DFT results

| Formula | Symmetry | Method | Formation energy [eV/atom] |
|---|---|---|---|
| Ir2YGe4 | Pnma | r2SCAN meta-GGA | -0.6 |